Task: estimate the r2SCAN+D3(BJ) result for the (001) surface of InTaO4 (C2/m) (6.6 Å film).
Answer: surface energy 1.36 J/m²

Task: estimate the LDA result for the InAlBP3 (11-20) surface (P3m1, trigonal) (5.6 Å film) (remark: doubtful: it includes the strain energy of another functional's geometry).
Answer: surface energy 0.54 J/m²

Task: estimate the PBEsol result for the Cu3Al2 (10-11) surface (R-3m, rhombohedral) (4.7 Å film).
Answer: surface energy 1.53 J/m²

Q: What does HSE06 give for the (001) surface of MgY2Te4 (C2/m) (13.1 Å film)?
A: The surface energy is 1.01 J/m².

Task: estimate the r2SCAN result for the Ba5AgZn4 (110) surface (P4/mmm, tetragonal) (11.3 Å film).
Answer: surface energy 0.46 J/m²

Task: estimate the EAM (force field) result for the (0001) surface of Ta5W2 (R-3m) (13.0 Å film).
Answer: surface energy 2.71 J/m²

Q: What does PBEsol give for the GaAl3N2P2 (010) surface (Cm, monoclinic) (8.6 Å film)?
A: The surface energy is 0.40 J/m².

Task: estimate the r2SCAN result for the (101) surface of PdS (P42/mmc) (6.0 Å film).
Answer: surface energy 0.70 J/m²